Computed values

Crystal  Symmetry  System  Method  Remark  Density of states within about 0.2 eV of the Fermi level [states/eV per atom]
Au₃Pt  #12  +2.4% equibiaxial strain in (001)  optB88-vdW  doubtful: the average over energy may be far from the value at the Fermi level itself, and can even change the other way  0.368